Computed values

Within r2SCAN, monoclinic AlAu$_{6}$Y (space group C2/m) is found to have a density of states at the Fermi energy including spin-orbit interaction of 0.29 per eV per atom.
Within r2SCAN, KNaNb2O6 (space group Pm) is found to have an electron effective mass of 0.57 m₀.
Within r2SCAN, monoclinic Ti$_{4}$CSb (space group C2/c) is found to have a ΔH$_{f}$ of -0.6 eV per atom.
hexagonal InAuTm (space group P$\bar{6}$2m) was studied in r2SCAN, where its bare intraband plasma frequency ħω_p equals 3.60 eV, its lowest of the three principal unscreened plasma energies equals 1.84 eV, its lowest-energy plasmon equals 12.76 eV, its Q$_{LSP}$ (−ε′/ε″) at 633 nm equals 0.09, its absorptance averaged over the solar spectrum in the opaque limit equals 42 % and its T$_{vis}$ of a 10 nm film equals 23 %.